DFT results

Compound, Method, Remark, Result
NbC(100)/monolayer phosphorene, r²SCAN+rVV10 with HSE06 band edges, "this method failed a lab check: a barrier's change between two contacts, against spectra", Ec − EF at the interface 0.18 eV; EF − Ev at the interface 1.337 eV
In0.125Al0.875N/Al0.1875Ga0.8125N on AlN(0001), HSE06 with spin–orbit coupling, this method failed a lab check: barrier for holes, band offset VBM(In0.125Al0.875N) − VBM(Al0.1875Ga0.8125N) -0.407 eV
"F-43m AlSb(110) on I-42d CuGaTe2(110), fit 3", r²SCAN+rVV10 with dielectric-dependent hybrid r²SCAN band edges, this method missed its lab check, band offset VBM(AlSb) − VBM(CuGaTe2) -0.07 eV; band offset CBM(AlSb) − CBM(CuGaTe2) 0.48 eV
Ge/Si0.84375Ge0.15625 on Si0.15625Ge0.84375(001), HSE06 with spin–orbit coupling, -, band offset CBM(Si0.84375Ge0.15625) − CBM(Ge) -0.620 eV; band offset VBM(Ge) − VBM(Si0.84375Ge0.15625) 0.525 eV; computed band gap of Ge 0.710 eV; computed band gap of Si0.84375Ge0.15625 0.615 eV
Pm-3m NiAl(110) on Fm-3m PbTe(110), r²SCAN+rVV10, this method failed a lab check: work of separation, work of separation W_sep 1.00 J/m²
"Gd5Si3 on Si(111), with segregated Bi", DFT-r2SCAN, -, interfacial energy per unit area (γ_int) -0.09 J/m²
P21 HfZrO4(10-2) on Fm-3m CoSi2(110), r²SCAN+rVV10, this method missed its lab check, film's out-of-plane static permittivity 20.8
hexagonal Nd(0001) on rhombohedral RbYS2(10-14), r²SCAN+rVV10, -, shortest interatomic distance across the interface 2.82 Å; interface dipole 1.07 eV
Pmc21 AlInN2(100) [wurtzite (11-20)] on I-42d CuBSe2(101), r²SCAN+rVV10 with HSE06 band edges, -, band offset VBM(AlInN2) − VBM(CuBSe2) -0.66 eV; band offset CBM(AlInN2) − CBM(CuBSe2) -0.49 eV
cubic GaAs(110) on cubic ZnS(110), r²SCAN+rVV10, -, work of separation W_sep 1.43 J/m²; shortest interatomic distance across the interface 2.36 Å; interface dipole -0.04 eV
hexagonal NbN(10-11) contact on TiO2(101) (I41/amd), r²SCAN+rVV10 with HSE06 band edges, this method failed a lab check: a barrier's change between two metals on one substrate, Ec − EF at the interface 0.18 eV; EF − Ev at the interface 3.41 eV
Y5Si3 on ZnO(0001), r²SCAN with HSE06 band edges, this method failed its lab check, Ec − EF at the interface -0.23 eV; EF − Ev at the interface 2.73 eV